Calculated properties

An O atom (bonded to H and C, and to Zr of the surface; donating an H bond to O) of intact adsorbed acetylacetone (enol) on bare m-ZrO₂(-111) surface (adsorbed at an areal density of 0.75/nm²) was studied in r2SCAN ΔSCF on r2SCAN+rVV10 geometries (remark: not checked against measurements; at best metastable, as a reacted form is lower), where its core-level O 1s binding-energy shift (relative to O bonded to H and C in gaseous Hacac) equals -0.91 eV, its initial-state part of the O 1s shift (relative to O bonded to H and C in gaseous Hacac) equals 0.47 eV and its final-state (screening) part of the O 1s shift (relative to O bonded to H and C in gaseous Hacac) equals -1.38 eV.

Within rev-vdW-DF2, cyclo[CH(CH₃)CH₂CH₂CH₂CH₂CH₂](ads) on Mo(110) (remark: this method missed its lab check on binding energies) is found to have a harmonic Gibbs free energy of adsorption at 10 Pa and 200 °C of 0.41 eV, a harmonic Gibbs free energy of adsorption at 10 Pa and 300 °C of 0.66 eV and a harmonic Gibbs free energy of adsorption at 10 Pa and 400 °C of 0.90 eV.

the gas-phase dissociative ionization e⁻ + CH2C≡CH → CH2C⁺ + CH + 2 e⁻ (parent molecule: propargyl radical) was studied in CCSD(T)//ωB97X-D3(BJ) (remark: not checked against measurements), where its thermochemical threshold at 0 K equals 17.95 eV.

Within r2SCAN+rVV10//rev-vdW-DF2, the reaction ScCp2Cl* + H* → ScCpCl* + CpH* on Sc/Si-terminated ScSi(010) (axes c < a < b) (remark: the same calculation in rev-vdW-DF2 missed its lab check; the saddle is only one stage's, and another may be higher; DFT didn't follow the whole path) is found to have an activation energy Ea (reference: reactants adsorbed separately) of 1.46 eV.

Within RPBE//rev-vdW-DF2, the reaction Ti(NH)Br3* → Ti(NH)Br2* + Br* on N/Ti-terminated TiN(100) is found to have a transition-state energy relative to the adsorbed reactant of 0.57 eV.

(dimethylamino)trimethylsilane adsorbed on amorphous InGaZnO₄ surface with an OH density of 6.9 nm⁻² (A = 1.16 nm² per cell) was studied in transition-state theory on HSE06-D3(BJ)//r2SCAN+rVV10 (remark: not checked against measurements; one patch of a glass that a learned potential made; the slab has a lower form), where its Arrhenius desorption activation energy of the intact molecule at 250 °C equals 0.98 eV, its 150 °C rate constant for desorption as the intact molecule, as log10(k/s⁻¹) equals 7.6, its 250 °C rate constant for desorption as the intact molecule, as log10(k/s⁻¹) equals 9.9, its 350 °C rate constant for desorption as the intact molecule, as log10(k/s⁻¹) equals 11.4 and its 450 °C rate constant for desorption as the intact molecule, as log10(k/s⁻¹) equals 12.4.

The reaction N-H* + MoO2Cl2 → N-MoO2Cl* + HCl at a full inhibitor layer of butyltrihydroxysilane (bound by Si(nBu)(OH)3 + NH2* → SiC4H11O3* + NH3; 3.4 per nm²), less one molecule per cell, on amorphous Si3N4 with 4.3 NH2 and 4.3 NH per nm² (1.16 nm² cell, gas at 10 Pa) was studied in transition-state theory on optB88-vdW//r2SCAN+rVV10 (remark: not checked against measurements; an unconfirmed saddle; its edge-sharing tetrahedra may be unusually reactive; one patch of a glass that a learned potential made; the reference layer relaxed to a lower form; the slab has a lower form; with estimated vibrations), where its Arrhenius activation energy referenced to the adsorbed state at 400 °C equals 0.34 eV, its log10 k_fwd (k_fwd in s⁻¹, adsorbed reactant) at 400 °C equals 10.7 and its log10 of the reactive sticking probability at 400 °C equals -1.3.

Within PBE0-D3(BJ)/SMD//B3LYP-D4 with no outer waters and a literature proton hydration energy, the addition of H⁺ and Cl⁻ to neutral [Ge(OH)₄] in water to form [GeCl(OH)₃] with elimination of H₂O (remark: not checked against measurements, and ωB97M-V/SMD's mean absolute error on binding constants is 8.1 log units) is found to have a log K at 25 °C of 6.2.

Within LAK on r2SCAN geometries, a Zn atom (bonded to 4 O; 2.63 Å from the defect) at interstitial H (charge +1; as a hydroxyl; nearest metals Zn at 2.3 Å, Zn at 2.4 Å, Zn at 2.4 Å, Zn at 2.6 Å and Zn at 2.6 Å) in amorphous In-Zn oxide (In:Zn = 1:3) (remark: such values missed their lab check; a learned potential made the glass) is found to have a C_Q (e²qQ/h) of ⁶⁷Zn of 10.9 MHz.

the gas-phase dissociative ionization e⁻ + Ir(C4H6) → Ir + 1,3-C4H6⁺ + 2 e⁻ (ligand: butadiene) was studied in B2GP-PLYP-D3(BJ)//ωB97X-D3(BJ) (remark: not checked against measurements; includes a large, rough spin-orbit shift), where its thermochemical threshold at 0 K equals 11.17 eV.

Within optB88-vdW//rev-vdW-DF2, CCCCC on Rh(211) (remark: the same calculation in rev-vdW-DF2 missed its lab check) is found to have a formation energy relative to CH₄(g) and H₂(g) of 7.79 eV.

Ti on Ga's site in zinc-blende GaSb [F-43m] was studied in DD-RSH-CAM (remark: an unsure finite-size correction; spin-orbit coupling matters here, and is left out; less sure for a partly filled d or f shell; this method missed its lab check), where its ε(-1/0) − Ev equals 0.45 eV and its Ec − ε(-1/0) equals 0.57 eV.

Within transition-state theory on rev-vdW-DF2//r2SCAN+rVV10, the reaction Ru(EtCp)2 → C14H17Ru* + H* (by C-H scission; Ru(EtCp)2 = bis(ethylcyclopentadienyl)ruthenium) at a full inhibitor layer of trimethoxy(propyl)silane (bound by Si(nPr)(OMe)3 → SiC6H15O3* + ½ H2; 1.9 per nm²) on pristine Ru(0001) (10 Pa gas pressure, 1.57 nm² cell) (remark: not checked against measurements; an unconfirmed saddle; with estimated vibrations) is found to have an Arrhenius activation energy referenced to the adsorbed state at 250 °C of 1.75 eV, a log10 k_fwd (k_fwd in s⁻¹, adsorbed reactant) at 250 °C of -4.0, a log10(k_−1/s⁻¹) for the reverse step at 250 °C of 2.5 and a log10 of the reactive sticking probability at 250 °C of -16.1.

the polar Pca2₁ phase of Hf₀.₅Zr₀.₅O₂ with 6.25 cat.% La and compensating vacancies on 1.56% of O sites (coherent with the (001) plane of the polar phase at 0% biaxial strain, in its own most stable orientation, one SQS supercell (Hf₁₅Zr₁₅La₂O₆₃)) was studied in r2SCAN (remark: not checked against measurements), where its min(apc, bpc, cpc) equals 5.078 Å, its intermediate axis length of the pseudocubic unit cell equals 5.124 Å and its longest cell edge in the pseudocubic setting equals 5.298 Å.

Oxygen-site fluorine paired with hafnium-site silicon (FO–SiHf) in ZrHfO₄ [Pc, monoclinic] (polar orthorhombic, layer-by-layer Hf/Zr ordering on (001), defect charge +1, O site (nearest neighbors: 2 Hf at 2.04–2.13 Å, 1 Zr at 2.17 Å)) was studied in r2SCAN (remark: such values missed their lab check, which had only other elements; the frozen core may make Hf's shifts 10 to 20% too large), where its initial-state Hf 4f core-level shift ΔEB with respect to the perfect crystal for the atom at 3.2 Å from the defect centre equals 0.32 eV.

Within HSE06, a vacant gallium site (VGa) in zinc-blende GaAs [F-43m, cubic] (charge 0, spin 3/2, about C3v symmetry, nucleus: As with 3 Ga at 2.46 Å, with the most spin) is found to have an integrated spin magnetization in the atom's Voronoi volume of 0.576 electrons, a s-orbital spin population in the atom's PAW sphere of 0.020 electrons and an atomic p spin population ρp (PAW sphere) of 0.283 electrons.